First-principles data

non-crystalline InGaZnO4 formed by cooling at 3 kelvin per picosecond, Zn atom (bonded to 4 O; 2.16 Å from the defect) at an O vacancy holding two H (charge 0; as two H on metals; the missing O was bonded to 2 In and 1 Zn; nearest metals In at 2.0 Å, In at 2.1 Å, Zn at 2.2 Å, Ga at 2.9 Å and Zn at 3.3 Å) by HSE06 on r2SCAN geometries (remark: such values missed their lab check; a learned potential made the glass; the sign means little, as η is near 1) => quadrupole coupling C_Q of ⁶⁷Zn 30.6 MHz